Au₂ZrMg₃(110) in Pmc2₁ (12.1 Å film) was studied in DFT (PBEsol), where its surface formation energy equals 1.3 J/m².

The (001) surface of AgAl in Pmmn (18.9 Å film) was studied in PET-OMat-S (machine-learned potential), where its surface formation energy equals 1.1 J/m².